Simulation summary

alpha-quartz GeO2 [#152] / DFT-PBEsol / energy relative to the Pbcn structure 74.18 meV/atom
AlTaO4 [Cmmm] / WC (remark: doubtful: it includes the strain energy of another functional's geometry) / energy relative to the Pbcn structure 48.22 meV/atom
rutile TiO2 / rigid-ion Morse (force field) / energy relative to the Pbcn structure -33.14 meV/atom